We ran rVV10 on selenium-site arsenic (site 7 of 8) in Mo3Se8Ta [Pm] (6.25% As) (remark: doubtful: the average over energy may be far from the value at the Fermi level itself, and can even change the other way) and found that its density of states within about 0.4 eV of the Fermi energy is 0.405 states/eV per atom.
We ran HSE06 hybrid DFT on Ti substituting for Nb (next to 2 Al, 6 Mo and 6 Nb) in Nb6Mo5Al [C2/m] (1 in 12) and found that its density of states within about 0.4 eV of the Fermi energy is 0.538 states/eV per atom.